When the Al_Hf–Ta_Hf complex in hafnium oxide [No. 29] (most favourable atomic arrangement for each defect charge) is calculated with DD-r2SCAN (remark: not checked against measurements), the (0/−) level relative to the valence band maximum is 5.38 eV, the rate of change with pressure of E_T − E_V for the (0/-1) level is 19 meV/GPa and the pressure coefficient of the (0/-1) transition level relative to the conduction band, as depth below the CBM is -8 meV/GPa.
When Ce on Mo's site in 3R-MoS2 [R3m] is calculated with DD-RSH-CAM (remark: less sure for a partly filled d or f shell; not checked against measurements), the (−/2−) level relative to the valence band maximum is 0.33 eV and the (−/2−) level's depth below the conduction band minimum is 1.00 eV.
When an adatom of Ga on free-standing monolayer 2H-WS2 is calculated with r2SCAN+rVV10 (remark: a shallow level, mostly set by the cell's size; depends on the cell's size; such values missed their lab check), the (+/0) level relative to the valence band maximum is 1.53 eV, the (+/0) level's depth below the conduction band minimum is 0.44 eV and the ε(+1/0) − E_vac is -4.42 eV.
We ran DD-r2SCAN on the Fe_Ga–Sn_Ga complex in α-gallium nitride (most favourable atomic arrangement for each defect charge) (remark: its two charges lie on unlike sites or axes; not checked against measurements) and found that its (+/0) level relative to the valence band maximum is 2.60 eV, its rate of change with pressure of E_T − E_V for the (+1/0) level is 9 meV/GPa and its pressure coefficient of the (+1/0) transition level relative to the conduction band, as depth below the CBM is 29 meV/GPa.
When a complex of a substitutional vanadium impurity at the Si site and a vacancy on the C sublattice in 4H-silicon carbide [No. 186] (on the hexagonal C and hexagonal Si sites, magnetic moment 1 μB in the +2 charge state and 2 μB in the +1 state, metastable configuration at charge +2) is calculated with HISS (remark: this method missed its lab check), the (2+/+) level relative to the valence band maximum is 0.24 eV and the (2+/+) level's depth below the conduction band minimum is 3.44 eV.
We ran DD-RSH-CAM on Li_Al in ordered AlSb₀.₇₅As₀.₂₅ [No. 215] (atomically ordered alloy) (remark: not converged with the cell's size; spin-orbit coupling matters here, and is left out) and found that its (0/−) level relative to the valence band maximum is 0.16 eV and its (0/−) level's depth below the conduction band minimum is 1.31 eV.
We ran G₀W₀@r2SCAN + r2SCAN+rVV10 relaxation energies on Nb on As's site in As2Se3 [C2/m] (on the 4i site with 6 Se neighbours at a mean 2.68 Å) (remark: less sure for a partly filled d or f shell; a charge may not be stable; not converged with the cell's size; not checked against measurements) and found that its (2+/+) level relative to the valence band maximum is 0.72 eV, its (0/−) level relative to the valence band maximum is 0.88 eV and its (−/2−) level relative to the valence band maximum is 0.82 eV.
When C on Ge's site next to S on Ge's site in diamond-cubic Ge [Fd-3m] (in its lowest form at each charge) is calculated with r2SCAN, the (+/0) level relative to the valence band maximum is 0.06 eV, the rate of change with pressure of E_T − E_V for the (+1/0) level is -3 meV/GPa and the pressure coefficient of the (+1/0) transition level relative to the conduction band, as depth below the CBM is 49 meV/GPa.
We ran r2SCAN on the Ag_Zn–In_Zn complex in wurtzite zinc oxide [No. 186] (most favourable atomic arrangement for each defect charge) (remark: its two charges lie on unlike sites or axes; not checked against measurements) and found that its (+/0) level relative to the valence band maximum is 0.14 eV, its rate of change with pressure of E_T − E_V for the (+1/0) level is -4 meV/GPa and its pressure coefficient of the (+1/0) transition level relative to the conduction band, as depth below the CBM is 14 meV/GPa.
When Fe on Ga's site next to Li on Ga's site in β-Ga2O3 [C2/m] (in its lowest form at each charge) is calculated with DD-r2SCAN (remark: its two charges lie on unlike sites or axes; not checked against measurements), the (−/2−) level relative to the valence band maximum is 2.17 eV, the rate of change with pressure of E_T − E_V for the (-1/-2) level is 29 meV/GPa and the pressure coefficient of the (-1/-2) transition level relative to the conduction band, as depth below the CBM is 16 meV/GPa.
When one Ge interstitial in phosphorus-doped silica glass with one P per eight Si (ensemble mean over amorphous models, lowest-energy site in each) is calculated with r2SCAN+rVV10 on r2SCAN geometries (remark: not checked against measurements; the glass is a bond-switching model), the (2+/0) level relative to the valence band maximum is 2.33 eV.
We ran DD-RSH-CAM on Y_Sn in rutile tin dioxide (remark: the carriers may be the host's own; a charge may not be stable; the host's gap may be too wide; this method missed its lab check) and found that its (+/0) level relative to the valence band maximum is 1.47 eV and its (+/0) level's depth below the conduction band minimum is 2.67 eV.
When the Mg_Si–S_O complex in α-quartz silica (most favourable atomic arrangement for each defect charge) is calculated with HSE06 (remark: not checked against measurements), the (−/2−) level relative to the valence band maximum is 4.33 eV, the rate of change with pressure of E_T − E_V for the (-1/-2) level is 64 meV/GPa and the pressure coefficient of the (-1/-2) transition level relative to the conduction band, as depth below the CBM is 41 meV/GPa.
When Ba on Cd's site in zinc-blende CdS [F-43m] is calculated with HSE06 (remark: a charge may not be stable), the (2+/0) level relative to the valence band maximum is 0.06 eV and the (2+/0) level's depth below the conduction band minimum is 2.04 eV.
We ran DD-RSH-CAM on Cl_As in ordered AlSb₀.₁₂₅As₀.₈₇₅ [No. 216] (ordered alloy, 24g site, CN = 4 (Al), mean bond 2.47 Å) and found that its (2+/0) level relative to the valence band maximum is 0.96 eV and its (2+/0) level's depth below the conduction band minimum is 0.82 eV.
When a substitutional vanadium impurity at the La site in hexagonal lanthanum oxide [No. 164] (spin-polarized, total moment 0 μB at charge state +2 and 1 μB at charge state +1) is calculated with DD-r2SCAN, the (2+/+) level relative to the valence band maximum is 2.77 eV and the (2+/+) level's depth below the conduction band minimum is 3.26 eV.
When Ge on Si's site next to interstitial Si in diamond cubic Si [Fd-3m] (net spin 1 μB at charge +1 and 0 μB at charge 0, in a metastable form at charge 0) is calculated with DD-r2SCAN (remark: one charge is never the lowest (negative U); it has rearranged away from the named sites), the (+/0) level relative to the valence band maximum is 0.70 eV and the (+/0) level's depth below the conduction band minimum is 0.45 eV.
When Pb_Cd in ordered Mg₀.₇₅Cd₀.₂₅Te [No. 215] (atomically ordered alloy) is calculated with G₀W₀@r2SCAN + r2SCAN+rVV10 relaxation energies (remark: spin-orbit coupling matters here, and is left out; the host's gap may be too narrow; not converged with the cell's size; not checked against measurements), the (+/0) level relative to the valence band maximum is 0.99 eV.
We ran HSE06 on Ag_Zr in monoclinic zirconia [No. 14] (spin-polarized, total moment 1 μB at charge state -2 and 0 μB at charge state -3) and found that its (2−/3−) level relative to the valence band maximum is 2.78 eV and its (2−/3−) level's depth below the conduction band minimum is 2.51 eV.
When Re_Li in ferroelectric lithium niobate is calculated with HSE06 (remark: spin-orbit coupling matters here, and is left out; less sure for a partly filled d or f shell; the host's gap is unsure), the (3+/2+) level relative to the valence band maximum is 3.76 eV, the (3+/2+) level's depth below the conduction band minimum is 1.37 eV, the (2+/0) level relative to the valence band maximum is 3.98 eV and the (2+/0) level's depth below the conduction band minimum is 1.15 eV.
When OH on S's site in free-standing monolayer SnS (puckered) is calculated with r2SCAN+rVV10 (remark: one charge is never the lowest in HSE06 (negative U); such values missed their lab check), the (+/0) level relative to the valence band maximum is 1.27 eV, the (+/0) level's depth below the conduction band minimum is 0.60 eV, the ε(+1/0) − E_vac is -3.68 eV, the (0/−) level relative to the valence band maximum is 1.11 eV, the (0/−) level's depth below the conduction band minimum is 0.76 eV and the ε(0/-1) − E_vac is -3.84 eV.
We ran PBEsol on r2SCAN geometries on amorphous BN (sp²-bonded) containing one interstitial Y atom (ensemble mean over amorphous models, lowest-energy site in each) (remark: not checked against measurements; the glass is a bond-switching model; a charge between them is left out, as it didn't stay on the guest) and found that its (3+/+) level relative to the valence band maximum is 0.28 eV.
When K_Ga in ordered Ga₀.₁₂₅Al₀.₈₇₅N [No. 8] (atomically ordered alloy) is calculated with r2SCAN with HSE06 band edges + a polaron self-interaction correction (remark: the host's gap may be too narrow), the (−/2−) level relative to the valence band maximum is 2.57 eV and the (−/2−) level's depth below the conduction band minimum is 2.66 eV.
When F on O's site next to N on O's site in Si2N2O [Cmc21] (in its lowest form at each charge) is calculated with DD-r2SCAN (remark: not checked against measurements), the (+/0) level relative to the valence band maximum is 2.41 eV, the rate of change with pressure of E_T − E_V for the (+1/0) level is 9 meV/GPa and the pressure coefficient of the (+1/0) transition level relative to the conduction band, as depth below the CBM is 55 meV/GPa.